Task: estimate the r2SCAN meta-GGA result for Bi4P3Se [Pm].
Answer: atomic volume 26.8 A^3/atom

Task: estimate the GGA-PBEsol result for Ti3SiGe5 [C2].
Answer: electronic density of states near the Fermi level (within about 0.4 eV) 0.443 states/eV per atom and mixing energy relative to TiSi2 and TiGe2 in the P6222 structure 10.27 meV atom⁻¹

Task: estimate the HISS result for the (11-20) facet of BaLaNO [R3m] (11.3 Å thick).
Answer: E_vac − E_VBM 2.74 eV

Q: What does GGA-PBEsol give for ordered Hg0.2Zn0.8S0.2Te0.3Se0.5 [C2]?
A: The electron effective mass m* is 0.06 m_e.

Task: estimate the GGA-PBEsol result for potassium-site strontium in KLa2TaO6 [R3] (1-in-4 replacement).
Answer: total spin moment per cell 0.926 Bohr magnetons and maximum local spin moment 0.182 Bohr magnetons

Q: What does rVV10 give for a sheet of PH4I [P4/nmm] (1 layer)?
A: The formation energy from the elements is -0.06 eV per atom.

Q: What does SCAN+rVV10 give for Li substituting for Na in NaLa2RuO6 [P21/c] (1 in 4) (remark: not the ground state; doubtful: it includes the strain energy of another functional's geometry)?
A: The substitution energy is -0.52 eV.

Q: What does HISS give for La2PbO5 [Pbam]?
A: The theoretical band gap is 3.24 eV.

Q: What does r2SCAN meta-GGA give for the (110) facet of Zr5Ru4Ni [P4/mmm] (9.1 Å thick)?
A: The mean distance to the closest neighbouring atom is 2.691 Å, the height difference between the highest and lowest nuclei in the film is 7.049 Å and the smallest interatomic separation is 2.582 Å.

Task: estimate the HSE03 result for the (101) facet of LiBiF4 [I4_1/a] (9.6 Å thick).
Answer: theoretical minimum vertical band gap 6.130 eV

Task: estimate the r²SCAN+SOC result for Ta2Nb4CN5 [Pmm2].
Answer: electronic density of states near the Fermi level (within about 0.4 eV) 0.293 states/eV per atom

Task: estimate the GGA-PBEsol result for the (001) facet of YbAu3 [Pmmn] (15.6 Å thick).
Answer: surface energy σ 1.12 J m⁻²